DFT results

## NiSi (space group Pnma, No. 62), Si excess of 0.2 at.%
PBEsol + transition-state theory with r2SCAN vibrations results
remark: the same calculation in r2SCAN missed its lab check on diffusion in compounds; a lower path may exist
Arrhenius activation energy of the c-axis mass-transport diffusion coefficient of Ni (not the tracer coefficient) at 300 °C: 2.15 eV
log₁₀(D$_c$ / cm² s⁻¹) for net Ni transport at 100 °C (non-tracer): -33.3
log₁₀(D$_c$ / cm² s⁻¹) for net Ni transport at 300 °C (non-tracer): -23.0
log₁₀(D$_c$ / cm² s⁻¹) for net Ni transport at 400 °C (non-tracer): -20.2